gaseous WF2Cl3 (name: trichlorodifluorotungsten) was studied in binary-encounter-Bethe (BEB) theory on G0W0 levels//ωB97X-D3(BJ) (remark: not checked against measurements), where its Maxwell-averaged electron ionisation rate coefficient ⟨σv⟩ at Te = 2 eV equals 2.7e-16 m³/s, its Maxwell-averaged electron ionisation rate coefficient ⟨σv⟩ at Te = 3 eV equals 2.6e-15 m³/s, its Maxwell-averaged electron ionisation rate coefficient ⟨σv⟩ at Te = 5 eV equals 1.9e-14 m³/s and its Maxwell-averaged electron ionisation rate coefficient ⟨σv⟩ at Te = 10 eV equals 1.1e-13 m³/s. gaseous GeH2Ph (name: dihydrido(phenyl)germanium) was studied in binary-encounter-Bethe (BEB) theory on G0W0 levels//ωB97X-D3(BJ) (remark: not checked against measurements), where its Maxwell-averaged electron ionisation rate coefficient ⟨σv⟩ at Te = 2 eV equals 8.8e-16 m³/s, its Maxwell-averaged electron ionisation rate coefficient ⟨σv⟩ at Te = 3 eV equals 5.7e-15 m³/s, its Maxwell-averaged electron ionisation rate coefficient ⟨σv⟩ at Te = 5 eV equals 3.2e-14 m³/s and its Maxwell-averaged electron ionisation rate coefficient ⟨σv⟩ at Te = 10 eV equals 1.5e-13 m³/s.